First-principles data

According to r²SCAN, the (001) surface of BaCu2Ge [#59] has a workfunction of 1.9 eV.
At the r2SCAN+rVV10 with HSE06 band edges level, Ge(100) grown on Sr3Ti2O7(001) shows a valence band lineup (Ge measured from Sr3Ti2O7) of 3.58 eV and a conduction band lineup (Ge measured from Sr3Ti2O7) of 0.802 eV.
According to r2SCAN+rVV10, Ni(111) on SrO(110) (rock salt structure) has an interface distance d_int of 2.35 angstrom.
At the r2SCAN+rVV10 with HSE06 band edges level, cubic GeTe(110) grown on trigonal SiO2(01-11) shows a valence band lineup (GeTe measured from SiO2) of 4.34 eV and a conduction band lineup (GeTe measured from SiO2) of -3.25 eV.